Computed values

According to r2SCAN+U, triclinic Ti6TaV3O22 (space group P1, triclinic) has a calculated density of 4.78 g cm⁻³ and a decomposition energy (negative if stable) of 43 meV atom⁻¹. At the r2SCAN+rVV10 level, orthorhombic Ba11InSb2As7 (space group Iba2, orthorhombic) shows a calculated density of 5.38 g cm⁻³, a decomposition energy (negative if stable) of 29 meV atom⁻¹ and a cohesive energy per atom of 3.86 eV/atom. At the r2SCAN level, monoclinic Sm2GeO5 (space group P21/c, monoclinic) shows a calculated density of 6.75 g cm⁻³ and a decomposition energy (negative if stable) of -13 meV atom⁻¹. At the r2SCAN level, Bi3SbAs2 (space group P3m1) shows a calculated density of 8.14 g cm⁻³, a decomposition energy (negative if stable) of 20 meV atom⁻¹, a cohesive energy per atom of 2.52 eV/atom and a density of states at the Fermi energy of 0.031 per eV per atom.